Computed values

| crystal | space group | system | method | remark | formation energy from the elements [eV/atom] | experiment |
|---|---|---|---|---|---|---|
| zinc nitride fluoride (Zn2NF) | R3m | - | PBEsol | doubtful | -0.70 | - |
| Mg2AsBr | R3m | - | LDA | - | -0.82 | - |
| CdMgO4Zn2 | P1 | P1-ordered, unlike-pair fraction 47% | SevenNet-l3i5 (machine-learned potential) | - | -1.61 | - |
| AuCr4InS8 | F-43m | - | r2SCAN | doubtful: it includes the strain energy of another functional's geometry | -0.93 | - |
| AgGaLiPt | F-43m | - | PBEsol | - | -0.43 | - |
| BaCuO4Sn | I4mm | - | PBEsol | - | -1.48 | - |
| AgLi2Sn | F-43m | - | PET-OMat-S (machine-learned potential) | - | -0.39 | - |
| BaHf2O6Sr | P4/mmm | - | LDA | - | -3.95 | - |
| InGaP2 | Amm2 | - | PBE | - | -0.30 | - |
| CsHf2LaO6 | P4/mmm | - | SCAN | doubtful: it includes the strain energy of another functional's geometry | -3.58 | - |
| CoFePd2 | Fm-3m | - | r2SCAN | doubtful: it includes the strain energy of another functional's geometry | 0.10 | - |
| Ag3SCl | R3 | - | PBEsol | - | -0.18 | - |
| AlInN4Sb2 | P3m1 | - | optB88-vdW | - | 0.09 | - |
| NbSSe | P-6m2 | P-6m2-ordered, unlike-pair fraction 35% | PBE+D3(BJ) | - | -1.03 | - |
| Bi2Li2SSe3 | Imm2 | - | PBE | - | -0.70 | - |
| C3Ru4Si | R3 | - | r2SCAN | - | 0.38 | - |
| Al4As2NP | R3m | - | TPSS | doubtful: it includes the strain energy of another functional's geometry | -0.48 | - |
| cobalt aluminide (CoAl) | R-3m | - | r2SCAN | doubtful: it includes the strain energy of another functional's geometry | -0.18 | CoAl (Pm-3m): formation enthalpy = -108 kJ/mol |
| Sn2SSe | R-3m | - | LAK | doubtful: it includes the strain energy of another functional's geometry | -0.32 | - |
| GaInN2 | P3m1 | - | PBEsol | doubtful: it includes the strain energy of another functional's geometry | -0.21 | - |
| MoO12W3 | I4mm | - | PBEsol | - | -2.15 | - |
| Pd2Se2Te4Ti | P3m1 | - | LDA | doubtful: it includes the strain energy of another functional's geometry | -0.46 | - |
| Cd2SSe | R-3m | - | PBE | - | -0.50 | - |
| Ga2N5Sc3 | I4/mmm | - | PBE | - | -1.06 | - |
| CoFe | Imma | initial structure: Imma | PBE | - | -0.04 | - |
| Al2As3In4P3 | Cm | - | PBE+D3 | doubtful: it includes the strain energy of another functional's geometry | -0.34 | - |
| Ge2O8TiZr | P-42m | - | PBE | - | -2.24 | - |
| Co4DyP2 | P42/mnm | - | PBE | - | -0.76 | - |
| CdSnO2 | P4/nmm | - | r2SCAN+rVV10 | - | -1.17 | - |
| Co2MoTa | Cmmm | - | PBEsol | - | -0.06 | - |
| Fe3PdTa2 | P63/mmc | - | PBE | - | -0.15 | - |
| SbPbS2 | P63/mmc | - | r2SCAN | - | -0.11 | - |